DFT results

HISS gives RbKCaSnO4 [P2/m] (-1.5% biaxial strain in the (001) plane) a computed band gap Eg of 4.8 eV.